## reaction HCl* + O* → OH* + Cl* on Si/Ti-terminated C54-TiSi2(131) (axes a < b < c)
rev-vdW-DF2 results
remark: a reactant or product has no intact minimum
Cl-H distance in the transition state (breaking bond): 1.48 Å
H-O distance in the transition state (forming bond): 1.29 Å
magnitude of the transition state's imaginary frequency (rigid slab): 363 cm-1
net Bader charge on the adsorbate in the transition state: -1.51 e